DFT results

Calculations on Rb$_{2}$K$_{2}$Ge$_{9}$ (I4mm) with r²SCAN yield a crystallographic density D$_{x}$ of 3.61 g/cc and a cohesive energy of 3.07 eV per atom.
Calculations on Ta$_{4}$CN (P312) with r2SCAN+rVV10 yield a crystallographic density D$_{x}$ of 15.47 g/cc, an E$_{hull}$ (compound itself excluded from the hull) of 5 meV/atom, a cohesive energy of 8.55 eV per atom and a density of states at the Fermi level of 0.29 per eV per atom.
With r²SCAN, we obtain for Ta$_{3}$AlC$_{2}$ (P6$_{3}$/mmc) a crystallographic density D$_{x}$ of 12.45 g/cc, an E$_{hull}$ (compound itself excluded from the hull) of -15 meV/atom, a cohesive energy of 7.77 eV per atom and a density of states at the Fermi level of 0.07 per eV per atom. Experimentally, it has a density of 12.2 g/cm³ (theoretical density from lattice parameters).
With r²SCAN, we obtain for ScAlO$_{3}$ perovskite a crystallographic density D$_{x}$ of 4.29 g/cc, an E$_{hull}$ (compound itself excluded from the hull) of 15 meV/atom and a cohesive energy of 6.80 eV per atom. Experimentally, it has a density of 4.28 g/cm³ (perovskite).
Calculations on Ti3VC4 (R-3m) with r²SCAN yield a crystallographic density D$_{x}$ of 5.14 g/cc, an E$_{hull}$ (compound itself excluded from the hull) of 12 meV/atom, a cohesive energy of 7.02 eV per atom and a density of states at the Fermi level of 0.29 per eV per atom.
Calculations on Zr$_{12}$O$_{13}$ (Amm2) with r²SCAN yield a crystallographic density D$_{x}$ of 6.88 g/cc, an E$_{hull}$ (compound itself excluded from the hull) of 30 meV/atom and a cohesive energy of 7.18 eV per atom.
With r²SCAN, we obtain for MnTiN$_{2}$ (P4/mmm) a crystallographic density D$_{x}$ of 5.79 g/cc, an E$_{hull}$ (compound itself excluded from the hull) of 0 meV/atom, a cohesive energy of 5.64 eV per atom and a density of states at the Fermi level of 0.34 per eV per atom.
Calculations on Zn2GaTaN4 (Pmn21) with r²SCAN yield a crystallographic density D$_{x}$ of 7.43 g/cc, an E$_{hull}$ (compound itself excluded from the hull) of 2 meV/atom and a cohesive energy of 4.79 eV per atom.
Calculations on NbN (P$\bar{6}$m2) with r²SCAN yield a crystallographic density D$_{x}$ of 8.25 g/cc, an E$_{hull}$ (compound itself excluded from the hull) of 11 meV/atom, a cohesive energy of 6.94 eV per atom and a density of states at the Fermi level of 0.15 per eV per atom. Experimentally, NbN (NaCl type, Fm-3m) has a cohesive energy of 7.405 eV per atom. Experimentally, NbN (cubic, Fm-3m) has a density of 8.36 g/cm³ (theoretical density).
With PBEsol, we obtain for Ca$_{4}$Pb$_{3}$Sn (P4/mmm) a crystallographic density D$_{x}$ of 6.64 g/cc, an E$_{hull}$ (compound itself excluded from the hull) of 6 meV/atom and a density of states at the Fermi level of 0.32 per eV per atom.
With r²SCAN, we obtain for NiAs-type MgS (P63/mmc) a crystallographic density D$_{x}$ of 2.65 g/cc and a cohesive energy of 3.98 eV per atom. In experiments on MgS (Fm-3m), the cohesive energy is 739 kJ/mol (heats of formation). In experiments on MgS (NaCl type, Fm-3m), the density is 2.66 g/cm³.
Calculations on LuTc$_{2}$SiC (Immm) with r²SCAN yield a crystallographic density D$_{x}$ of 9.20 g/cc, an E$_{hull}$ (compound itself excluded from the hull) of 122 meV/atom, a cohesive energy of 6.27 eV per atom and a density of states at the Fermi level of 0.61 per eV per atom.